Computed values

* bare (100) facet of MgO, reaction MgCl2(NMe3)* + NMe3(g) → MgCl2(NMe3)2* at a top Mg atom (originally bonded to 5 O), 1.41 nm² supercell: r2SCAN+rVV10 (remark: not checked against measurements; a state may be metastable) energy change on ligand uptake -0.35 eV
* (110) facet of CuBr, reaction Cu* + PMe3(g) → Cu(PMe3)* at a top Cu atom (originally bonded to 3 Br), 1.78 nm² supercell: rev-vdW-DF2//r2SCAN+rVV10 (remark: not checked against measurements; the whole slab distorted, so it may not be the real surface) energy change on ligand uptake -1.36 eV
* β-ZrF4(100), reaction Zr(CF3COO)* + F* + CF3COOH(g) → Zr(CF3COO)2* + HF(g) at a top Zr atom (originally bonded to 6 F), 1.54 nm² cell: ωB97M-V//r2SCAN+rVV10 (remark: not checked against measurements) energy change on ligand uptake -0.06 eV
* (01-12) GaF3 at the fivefold site, reaction Ga* + F* + HBr(g) → GaBr* + HF(g) at a top Ga atom (originally bonded to 5 F), 2.01 nm² supercell: HSE06-D3(BJ)//r2SCAN+rVV10 (remark: not checked against measurements; a state may be metastable) energy change on ligand uptake -0.32 eV
* (110) facet of MgF2, reaction Mg(NH2)* + F* + NH3(g) → Mg(NH2)2* + HF(g) at a top Mg atom (originally bonded to 5 F), 1.58 nm² supercell: r2SCAN+rVV10 (remark: not checked against measurements; a state may be metastable) energy change on ligand uptake 1.83 eV
* fluorinated In2O3(111) surface of the bixbyite phase at a F coverage of 3.4 nm⁻², reaction In* + THF(g) → In(THF)* at a top In atom (originally bonded to 3 O and 3 F), 1.78 nm² supercell: r2SCAN+rVV10 (remark: not checked against measurements; a state may be metastable) energy change on ligand uptake -0.73 eV
* fluorinated α-Al2O3(0001) with 10.2 F/nm², reaction Al(NMe2)* + F* + Ga(NMe2)3(g) → Al(NMe2)2* + GaF(NMe2)2(g) at a top Al atom (originally bonded to 3 F and 3 O), restructured surface, 1.37 nm² supercell: RPBE//r2SCAN+rVV10 (remark: not checked against measurements; the surface has many rebuilt forms, and lower ones may exist) energy change on ligand uptake 0.03 eV
* β-PbF2 (111) facet, reaction Pb(C2H5)* + F* + Zn(C2H5)2(g) → Pb(C2H5)2* + ZnF(C2H5)(g) at a top Pb atom (originally bonded to 7 F), 1.35 nm² supercell: HSE06-D3(BJ)//r2SCAN+rVV10 (remark: not checked against measurements; a state may be metastable; includes a rearrangement of the surface; may include a rearrangement of the surface) energy change on ligand uptake 0.74 eV
* bare bixbyite Y2O3(111), reaction Y(OCH3)* + CH3OH(g) → Y(OCH3)2* + H* (on O) at a top Y atom (originally bonded to 5 O), 1.94 nm² cell: HSE06-D3(BJ)//r2SCAN+rVV10 (remark: not checked against measurements; a state may be metastable) energy change on ligand uptake -1.69 eV
* ZrO2(-111) (monoclinic, fluorinated surface, 18.0 F/nm²), reaction ZrCl2* + F* + SiCl4(g) → ZrCl3* + SiFCl3(g) at a top Zr atom (originally bonded to 6 F; already out on the surface, 6.4 Å from its lattice site), restructured surface, 1.33 nm² supercell: RPBE//r2SCAN+rVV10 (remark: not checked against measurements; the surface has many rebuilt forms, and lower ones may exist; the surface is metastable, as it has a lower form) energy change on ligand uptake -0.09 eV
* ZnF2(101), reaction ZnCl* + F* + SiCl4(g) → ZnCl2* + SiFCl3(g) at a top Zn atom (originally bonded to 5 F), 1.32 nm² cell: HSE06-D3(BJ)//r2SCAN+rVV10 (remark: not checked against measurements; a state may be metastable) energy change on ligand uptake -0.82 eV
* bare anatase TiO2(101), reaction Ti(CF3COO)* + CF3COOH(g) → Ti(CF3COO)2* + H* (on O) at a top Ti atom (originally bonded to 5 O), 1.55 nm² supercell: rev-vdW-DF2//r2SCAN+rVV10 (remark: not checked against measurements; a state may be metastable) energy change on ligand uptake -0.67 eV
* (111) facet of SrF2, reaction Sr* + F* + SiI4(g) → SrI* + SiFI3(g) at a top Sr atom (originally bonded to 7 F), 1.29 nm² supercell: ωB97M-V//r2SCAN+rVV10 (remark: not checked against measurements) energy change on ligand uptake -0.87 eV
* (100) ScF3 at the fivefold site, reaction Sc* + F* + Htfac(g) → Sc(tfac)* + HF(g) (tfac = trifluoroacetylacetonate) at a top Sc atom (originally bonded to 5 F), 1.62 nm² supercell: ωB97M-V//r2SCAN+rVV10 (remark: not checked against measurements; includes a rearrangement of the surface) energy change on ligand uptake -1.20 eV
* amorphous HfOF2, reaction Hf(HCOO)3* + F* + HCOOH(g) → Hf(HCOO)4* + HF(g) at a top Hf atom (originally bonded to 6 F), 1.39 nm² cell: ωB97M-V//r2SCAN+rVV10 (remark: not checked against measurements; one site of one small amorphous model) energy change on ligand uptake -0.05 eV
* β-ZrF4(100) slab with one ZrF4 unit added, reaction Zr(OiPr)* + F* + iPrOH(g) → Zr(OiPr)2* + HF(g) at the added Zr atom (originally bonded to 6 F), 1.54 nm² supercell: RPBE//r2SCAN+rVV10 (remark: not checked against measurements; a state may be metastable) energy change on ligand uptake 0.30 eV
* α-AlF3(01-12) at the hexacoordinated surface site, reaction Al* + CO(g) → Al(CO)* at a top Al atom (originally bonded to 6 F), 1.92 nm² supercell: ωB97M-V//r2SCAN+rVV10 (remark: not checked against measurements; a state may be metastable) energy change on ligand uptake -0.27 eV
* (001) facet of SnF4, reaction SnBr2* + F* + HBr(g) → SnBr3* + HF(g) at a top Sn atom (originally bonded to 6 F), 1.65 nm² supercell: RPBE//r2SCAN+rVV10 (remark: not checked against measurements; a state may be metastable) energy change on ligand uptake -0.12 eV
* NiCl2(10-14) with one added NiCl2 unit, reaction Ni* + TMEDA(g) → Ni(TMEDA)* (TMEDA = tetramethylethylenediamine) at the added Ni atom (originally bonded to 4 Cl), 1.44 nm² cell: HSE06-D3(BJ)//r2SCAN+rVV10 (remark: not checked against measurements) energy change on ligand uptake -2.72 eV
* (0001) facet of LaF3, reaction La(NH2)2* + F* + NH3(g) → La(NH2)3* + HF(g) at a top La atom (originally bonded to 9 F), 1.33 nm² supercell: rev-vdW-DF2//r2SCAN+rVV10 (remark: not checked against measurements; a state may be metastable) energy change on ligand uptake 1.75 eV
* α-PdCl2(110), reaction Pd* + en(g) → Pd(en)* (en = ethylenediamine) at a top Pd atom (originally bonded to 4 Cl), 1.55 nm² supercell: r2SCAN+rVV10 (remark: not checked against measurements) energy change on ligand uptake -1.57 eV
* (10-10) facet of LaCl3, reaction La(OiPr)2* + Cl* + iPrOH(g) → La(OiPr)3* + HCl(g) at a top La atom (originally bonded to 8 Cl), 1.96 nm² supercell: RPBE//r2SCAN+rVV10 (remark: not checked against measurements) energy change on ligand uptake 1.13 eV
* (110) facet of CuCl, reaction Cu* + dmpe(g) → Cu(dmpe)* (dmpe = 1,2-bis(dimethylphosphino)ethane) at a top Cu atom (originally bonded to 3 Cl), 1.60 nm² supercell: rev-vdW-DF2//r2SCAN+rVV10 (remark: not checked against measurements; the whole slab distorted, so it may not be the real surface) energy change on ligand uptake -2.30 eV
* (10-14) facet of MnCl2, reaction Mn* + Cl* + CF3COOH(g) → Mn(CF3COO)* + HCl(g) at a top Mn atom (originally bonded to 5 Cl), 1.58 nm² supercell: rev-vdW-DF2//r2SCAN+rVV10 (remark: not checked against measurements) energy change on ligand uptake 0.18 eV